DFT results

PBEsol predicts that Ti3CN2 (C2/m) (-3% biaxial strain in the (001) plane) has a near-Fermi-level density of states (DOS, window half-width ≈ 0.4 eV) of 0.329 states/eV per atom, an energy relative to the unstrained structure of 34.29 meV/atom and an average in-plane stress (σ_xx + σ_yy)/2 (tensile > 0) of -19.97 GPa.

PBEsol predicts that Pt8GeSi7 (No. 6) (-1% axial strain in the [001] direction) has a near-Fermi-level density of states (DOS, window half-width ≈ 0.4 eV) of 0.249 states/eV per atom, an energy relative to the unstrained structure of 0.990 meV/atom and a longitudinal stress in uniaxial tension (+) or compression (−) of -2.073 GPa.

PBEsol gives Pb6C5Ge (No. 8) a near-Fermi-level density of states (DOS, window half-width ≈ 0.4 eV) of 0.145 states/eV per atom.

PBE+D3(BJ) predicts that NbV3S4Se4 (P3m1) (on the lattice of NbMo3S4Se4) has a near-Fermi-level density of states (DOS, window half-width ≈ 0.4 eV) of 0.500 states/eV per atom, a near-E_F spin polarization of -10.30 % and a max. atomic spin moment m_s of 0.828 μ_B.